Computed values

[r2SCAN with semicore states] amorphous phase of In-Ga-Zn-O with 1:3:2 cation stoichiometry, In atom (bonded to 5 O at 2.05 to 2.35 Å), pristine structure from quench run 4 (remark: such values missed their lab check, which had only other elements; a learned potential made the glass): quadrupole coupling C_Q of ¹¹⁵In = 185 MHz
[DFT-r2SCAN] quartz (silicon dioxide) in P3221, complex formed by a vacant O site and an As-for-Si substitution (Va_O–As_Si), charge state -1 (remark: such values missed their lab check; the frozen core may make Si's shifts 10 to 20% too large): initial-state Si 2p binding-energy shift from the perfect crystal (one atom 2.1 Å from the defect's centre) = -1.85 eV, initial-state Si 2p binding-energy shift from the perfect crystal (one atom 3.3 Å from the defect's centre) = -0.87 eV, initial-state Si 2p binding-energy shift from the perfect crystal (one atom 3.6 Å from the defect's centre) = -0.88 eV, initial-state Si 2p binding-energy shift from the perfect crystal (one atom 3.9 Å from the defect's centre, the lower in value of 2 sorts there) = -1.76 eV, initial-state Si 2p binding-energy shift from the perfect crystal (one atom 3.9 Å from the defect's centre, the higher in value of 2 sorts there) = -0.74 eV
[PBEsol on HSE06 geometries] non-crystalline Al2O3 layer over a non-crystalline InGaZnO4 underlayer, C on O's site with added H (charge +3; 0.3 Å into the amorphous InGaZnO4 from the interface; nearest its centre are H at 0.5 Å, C at 0.6 Å and O at 1.7 Å) in a stack (remark: atoms' shifts narrowly missed their lab check; one small model of the interface; includes a wider rearrangement of the stack; atoms move off their sites; a lower structure may be missing): initial-state O 1s binding-energy shift caused by the defect (one atom 3.2 Å from the defect's centre) = 0.38 eV, initial-state Al 2p binding-energy shift caused by the defect (one atom 3.4 Å from the defect's centre) = 1.40 eV, initial-state Ga 2p binding-energy shift caused by the defect (one atom 3.5 Å from the defect's centre) = 0.54 eV, initial-state O 1s binding-energy shift caused by the defect (one atom 3.6 Å from the defect's centre) = 0.27 eV, initial-state Al 2p binding-energy shift caused by the defect (one atom 3.6 Å from the defect's centre) = 0.34 eV
[detailed balance with unit sticking on optB88-vdW//rev-vdW-DF2] BH2OH adsorbed on Ru(0001) (remark: the same calculation in rev-vdW-DF2 missed its lab check on binding energies): log10 of the desorption rate constant in s⁻¹ (200 °C) = -3.2, log10 of the desorption rate constant in s⁻¹ (300 °C) = 0.4, log10 of the desorption rate constant in s⁻¹ (400 °C) = 2.8
[transition-state theory with Eckart tunneling on ωB97M-V//ωB97X-D3(BJ)] gas-phase insertion pathway from SiCl4 + SiCl2 to Si2Cl6 (remark: this method missed its lab check on rates; may be far slower at low pressure): log10 of the rate constant in cm³ molecule⁻¹ s⁻¹ (100 °C, high-pressure limit) = -23.0, log10 of the rate constant in cm³ molecule⁻¹ s⁻¹ (200 °C, high-pressure limit) = -21.2, log10 of the rate constant in cm³ molecule⁻¹ s⁻¹ (300 °C, high-pressure limit) = -20.1, log10 of the rate constant in cm³ molecule⁻¹ s⁻¹ (400 °C, high-pressure limit) = -19.2
[ωB97M-V/SMD//B3LYP-D4] the first transition state in the aqueous cleavage of the B-N bond of B(OH)2-NHB(NH2)2 (a cluster model of boron nitride) by acid hydrolysis with H3O⁺, 3 further explicit waters, etchant at 1 mol/L, associative path; at this point: B-O forms: B-N Wiberg bond order (bond to the leaving group) = 0.70, intrinsic atomic orbital charge on the central B = 0.89 e, intrinsic atomic orbital charge on the leaving N = -0.70 e, B-O Wiberg bond order (forming bond) = 0.25
[DFT-r2SCAN] Al3Pt2 in P-3m1, Pt-on-Al antisite defect (Pt_Al), aluminum site, Wyckoff 1a: relaxation volume (180-site supercell) = 4.2 Å³, distance from the defect atom to the nearest Pt atom = 2.65 Å, displacement of the Pt defect atom from the center of its site = 0.44 Å, Bader charge of the Pt defect atom = -0.88 e
[HISS] O-vacancy defect in a-In-Ga-Zn-O of metal composition In:Ga:Zn = 4:2:3 (atomic), Fermi level at the conduction band edge, relative to ½O2 (remark: a learned potential made the glass; not checked against measurements): standard deviation over sites of the formation energy (charge +2) = 0.82 eV
[harmonic transition-state theory on RPBE//rev-vdW-DF2] the reaction CH2CCHC(CH2)OH* → CH2CCHC(CH2)O* + H* on Sc/Si-terminated ScSi(010) (axes c < a < b): log10 of the forward rate constant in s⁻¹ (200 °C) = 9.0, log10 of the forward rate constant in s⁻¹ (300 °C) = 9.7, log10 of the forward rate constant in s⁻¹ (400 °C) = 10.1, log10 of the backward rate constant in s⁻¹ (300 °C, per site at unit coverages) = -0.9, log10 of the reaction probability per collision from the gas (300 °C) = 0.0
[harmonic transition-state theory on RPBE//rev-vdW-DF2] dissociation of adsorbed MoO2(NH)Br2 into adsorbed MoO2(NH)Br and Br on Mo/N-terminated β-Mo2N(001): log10 of the forward rate constant in s⁻¹ (200 °C) = 12.6, log10 of the forward rate constant in s⁻¹ (300 °C) = 12.6, log10 of the forward rate constant in s⁻¹ (400 °C) = 12.6
[RPBE] MnP-type nickel monosilicide in Pnma, P-for-Si substitution (P_Si) (remark: not checked against measurements): relaxation volume = -0.2 Å³, slope of the formation energy with tensile biaxial strain in the (001) plane = -10 meV/%, slope of the formation energy with tensile strain under uniaxial stress along [100] = 3 meV/%
[DFT-r2SCAN] β-silicon nitride in P63/m, complex formed by a vacant Si site and an O-for-N substitution (Va_Si–O_N), charge -3, on the N site with 3 Si at 1.73 Å, atom: Si with 1 O at 1.63 Å and 3 N at 1.72 to 1.75 Å, 1.6 Å from the defect: Bader charge of Si (ground state) = 3.12 e, change in the Bader charge of Si (from the perfect crystal) = 0.04 e